Calculated properties

r²SCAN run on UAg₂CeO₂Se₂ in P4mm finished: electrons per atom (filled shells, Se 4p) = 4.7, band centre from the Fermi level (filled shells, Se 4p) = -4.45 eV